First-principles data

[SCAN+rVV10] monoclinic Mg2TeS (space group Cm): mixing energy relative to MgTe and MgS in the P63mc structure = 56.27 meV/atom